Calculated properties

Within rVV10, rhombohedral Ac2 Cl1 F1 H2 I2 (space group R3m) (1/1 superlattice) is found to have a formation energy per atom of -2.04 eV per atom.

C15 NbCo2 (space group Fd-3m) was studied in r2SCAN, where its formation energy per atom equals 0.00 eV per atom. When it is measured, the formation enthalpy is -13.7 kcal/mol, or -0.198 eV/atom (298 K).

tetragonal B1 Pd2 (space group I4/mcm) was studied in MACE-MPA-0 (machine-learned potential), where its formation energy per atom equals -0.08 eV per atom.

tetragonal Co2 In1 S2 (space group I4/mmm) was studied in r2SCAN (remark: doubtful: it includes the strain energy of another functional's geometry), where its formation energy per atom equals -0.27 eV per atom.